Calculated properties

formula; case; method; remark; result
aqueous cleavage of the Si-O bond of SiF-O at a corner of the cage Si4O6, whose other corners bear H (a cluster model of SiO2) by HF; 3 extra explicit H2O, [etchant] = 1 M, associative alternative to the lowest pathway found; r²SCAN-D4/SMD//B3LYP-D4; "this method missed its lab check; rough, as a constrained structure stands in for a saddle"; Gibbs energy barrier at 25 °C (largest rise from the reactants or any minimum reached first) 40.1 kJ/mol
one Ta atom on free-standing pristine monolayer 1T-SnS2; -; rev-vdW-DF2 on r²SCAN+rVV10 geometries; "the same calculation in r2SCAN+rVV10 missed its lab check; may not be converged; a lower state that displaces an atom of the sheet isn't counted"; binding energy (at its deepest site, against the free atom, positive if bound) 9.51 eV
clean TiN(100) surface; MoOCl4 adsorbed, supercell area 1.16 nm², p_gas = 10 Pa; transition-state theory on r²SCAN+rVV10; "not checked against measurements; the adsorbed molecule has a nearly broken bond"; log10 of the equilibrium fractional coverage by the intact molecule, ignoring reactions (250 °C) 0.0
t-phase HfO2 (space group P42/nmc) with 6.25 cation% Ce; -1% biaxial strain relative to the polar phase's (111) plane, lowest-energy orientation for this phase, one Hf30Ce2O64 SQS cell; r²SCAN+rVV10; the tetragonal cell is distorted, and is tetragonal only on average; "mean Bader charge of Ce 2.42 e; mean Bader charge of Hf 2.72 e; mean Bader charge of O -1.35 e"
beta-Si3N4; tantalum substitutional on silicon, charge 0, spin 1/2, about Cs symmetry, nucleus: Ta with 5 N at 1.94 to 2.73 Å, part of the defect and with the most spin; DD-PBE0 on HSE06 geometries; "transition-metal guests' couplings missed their lab check; much of the isotropic part may be the PAW potential's error; the PAW potential made test molecules' isotropic parts too large; the orbital term is left out, and may be large; the isotropic part lacks core polarization"; isotropic ¹⁸¹Ta hyperfine coupling a -322 MHz
gas-phase ion-pair formation e⁻ + RuCp(allyl)(CO) → RuCp(allyl)⁻ + CO⁺ + e⁻; -; B2GP-PLYP-D3(BJ)//ωB97X-D3(BJ); not checked against measurements; thermochemical threshold energy at 0 K 15.69 eV
clean Cu(111); C atom (bonded to 2 H, C and I) of intact adsorbed EtI, 1.14 nm⁻² coverage; PBEsol ΔSCF on r²SCAN+rVV10 geometries; not checked against measurements; core-level C 1s binding-energy shift (relative to C bonded to 2 H, C and I in gaseous EtI, after adding the adsorbate-free surface's work function) -2.35 eV
amorphous In-Ga-Zn oxide (In:Ga:Zn = 3:2:1); "Zn atom (neighbours O at 1.90, 2.05 and 2.07 Å; H at 1.74 Å; nearest metal Zn at 2.83 Å; 1.74 Å from the defect) at an O vacancy holding one H (charge 0; as H on metal; the missing O was bonded to 1 In, 1 Ga and 1 Zn; nearest metals Ga at 1.9 Å, In at 2.0 Å, Zn at 2.3 Å, In at 2.8 Å and Ga at 3.0 Å)"; HSE06 on r²SCAN geometries; "not checked against measurements; a learned potential made the glass; it may ionize in a larger cell; the isotropic part lacks core polarization; this form is never the stable one in HSE06"; "isotropic ⁶⁷Zn hyperfine coupling 35.5 MHz; principal ⁶⁷Zn hyperfine value (smallest in size) 33.7 MHz; principal ⁶⁷Zn hyperfine value (middle in size) 34.1 MHz; principal ⁶⁷Zn hyperfine value (largest in size) 38.6 MHz"
bare Ru(0001); "reaction [C4H9S]* + TiCl4 → Cl* + [C4H9S]TiCl3 at a full inhibitor layer of butanethiol (bound by BuSH → C4H9S* + ½ H2; 5.7 per nm²), 1.57 nm² cell"; r²SCAN+rVV10; "not checked against measurements; from a constrained structure, not a true saddle; the top may be a constrained point on the way into the layer"; transition-state energy (relative to the separated reactants) 1.76 eV
the gas-phase dissociative electron attachment e⁻ + Ir(EtCp)(C2H4)2 → Ir(C2H4)2 + EtCp⁻; -; PBE0-D3(BJ)//ωB97X-D3(BJ); not checked against measurements; thermochemical threshold energy at 0 K 2.17 eV
c-In2O3; arsenic substitutional on indium, In site with S6 symmetry, charge state +2, free-carrier scattering neglected, defect concentration 1 × 10²⁰ cm⁻³; r²SCAN + T-matrix and Boltzmann transport; "this method missed its lab check on dopants that give free carriers; the defect's scattering is probably a little low"; "reduction of the lattice thermal conductivity at 300 K 8.0 %; added thermal resistivity at 300 K 6.4 m K/kW"
amorphous SiO2 surface with an OH density of 4.1 nm⁻²; "reaction O-H* + Ru(acac)3 → O-Ru(acac)2* + Hacac (Ru(acac)3 = tris(acetylacetonato)ruthenium) at a full inhibitor layer of (dimethylamino)trimethylsilane (bound by SiMe3(NMe2) + H* → SiC3H9* + C2H7N; 2.8 per nm²), less one molecule per cell,, A = 1.45 nm² per cell"; HSE06-D3(BJ)//r²SCAN+rVV10; "not checked against measurements; one patch of a glass that a learned potential made; the slab has a lower form"; "reaction energy (from the separated reactants to the adsorbed products) 0.16 eV; reaction energy (from the separated reactants to the separated products) 0.40 eV"